Computed values

formula	symmetry	theory	bulk modulus K [GPa]
Ag6Al7O12	C2/m, No. 12	r²SCAN	156
Y4Cr2TaSbO14	C2/m, No. 12	r2SCAN+U	194
RbB2AsO6	R-3, No. 148	r²SCAN	74
LaRu2RhB2	Cmmm, No. 65	r²SCAN	218
Lu2HfS5	C2/m, No. 12	r2SCAN+rVV10	50
MgGeAs2	I-42d	r2SCAN+rVV10	61
CuGaSiP2S	P31	r2SCAN+rVV10	96
YAlH6	R-3m	r²SCAN	77
K4AgTe3	I4/mcm, No. 140	r2SCAN+rVV10	25
BeTi2O5	Cmcm, No. 63	r²SCAN	144
calcium silicon nitride	P2_12_12_1, No. 19	r²SCAN	142
MoTc6C	P2_1, No. 4	r²SCAN	319
Hf4B4BiS	P-6m2	r²SCAN	174
SmHfZr4GeNbO16	P1, No. 1	r²SCAN	183
Li6Mg2SnS6	R-3, No. 148	r²SCAN	53
Cs2AgNbTe4	Fddd, No. 70	r²SCAN	13
Lu4B6O15	R3, No. 146	r²SCAN	78
LiNi6O7	C2/m, No. 12	r²SCAN	200
BaCu9Au4	I4/mcm, No. 140	r²SCAN	115
Sr4SiBi4	P-43n	r2SCAN+rVV10	35
SrSn3	R-3m, No. 166	r²SCAN	29
K2NaSbSeS3	P2_1, No. 4	r2SCAN+rVV10	21
PbCoGeO4	P6_3, No. 173	r2SCAN+U	44
PaAl2Ge	P4/mmm, No. 123	r²SCAN	104
LiLu2AgMg8S12	F222, No. 22	r²SCAN	76
Mo3C2	Fddd, No. 70	r²SCAN	273
Mg4Cu3ZnGe4	P-43m	r2SCAN+rVV10	81
MnV5Cl12	C2/m, No. 12	r2SCAN+U+rVV10	25
KBa3Ti2Ta2O12	P-4m2, No. 115	r²SCAN	183
Ba3ZnTa2O9	P-3m1	r²SCAN	152
Al2Ti2SnGeSiO13	P3	r²SCAN	180
La2Cu3Si5	P4mm, No. 99	PBEsol	111